Formula; System; Theory; Remark; Result
m-HfO2(001) on a-SiO2; "Hf atom (bonded to 5 O at 1.94 to 2.35 Å; 1.9 Å from the defect's centre; 1.3 Å into the monoclinic HfO2 from the interface) at an O vacancy (charge -1; spin moment 1 μB; 2.5 Å into the monoclinic HfO2 from the interface) in a stack"; r²SCAN ΔSCF on HSE06 geometries; "atoms' shifts narrowly missed their lab check; one small model of the interface; the mean of any spin-split line; the frozen core made Hf's shifts 21% too large in test molecules"; Hf 4f XPS peak shift on the binding-energy scale, measured from the mean position inside the defect-free monoclinic-phase HfO2 -1.90 eV
m-HfO2; C-Cu pair (C_{O}–Cu_{i}), charge -1, on the O site with 4 Hf at 2.14 to 2.25 Å, atom: Hf with 6 O at 2.10 to 2.38 Å, 1 C at 2.16 Å and 1 Cu at 2.57 Å, 2.2 Å from the defect; PBEsol ΔSCF on r²SCAN geometries; "such values missed their lab check, which had only other elements; the frozen core may make Hf's shifts 10 to 20% too large"; Hf 4f core-level binding energy shift from the defect-free crystal -1.15 eV